PET-OMat-S (machine-learned potential) run on ordered Mg0.25Hg0.5Zn0.25Se in I-42m, no. 121 finished: elastic constant C44 = 24.80 GPa, highest zone-centre vibration of the computed cell = 260.2 cm⁻¹, energy of mixing from Hg3ZnSe4 and Mg3ZnSe4 in the I-42m structure = 7.297 meV/atom, Poisson's ratio (Hill average) = 0.330, longitudinal speed of sound in a polycrystal = 3.368 km/s, transverse speed of sound in a polycrystal = 1.695 km/s
DFT (r2SCAN) run on wurtzite SiGe in P63mc finished: elastic constant C44 = 50.81 GPa, Poisson's ratio (Hill average) = 0.198, longitudinal speed of sound in a polycrystal = 6.567 km/s, transverse speed of sound in a polycrystal = 4.030 km/s, elastic Debye temperature = 477.8 K
PET-OMat-S (machine-learned potential) run on TaZn8 intermetallic in I4/mmm, no. 139 finished: elastic constant C44 = 39.29 GPa, Poisson's ratio (Hill average) = 0.387, longitudinal speed of sound in a polycrystal = 3.693 km/s, transverse speed of sound in a polycrystal = 1.588 km/s, elastic Debye temperature = 216.1 K
DFT (PBEsol) run on ScRhCoIn intermetallic in F-43m, no. 216 finished: elastic constant C44 = 88.08 GPa, Poisson's ratio (Hill average) = 0.295, longitudinal speed of sound in a polycrystal = 5.438 km/s, transverse speed of sound in a polycrystal = 2.930 km/s, elastic Debye temperature = 392.7 K
DFT (PBEsol) run on In5NP3As in R3m finished: elastic constant C44 = 26.39 GPa, Poisson's ratio (Hill average) = 0.316, Vickers hardness (empirical estimate) = 4.380 GPa, longitudinal speed of sound in a polycrystal = 4.526 km/s, transverse speed of sound in a polycrystal = 2.347 km/s, elastic Debye temperature = 271.8 K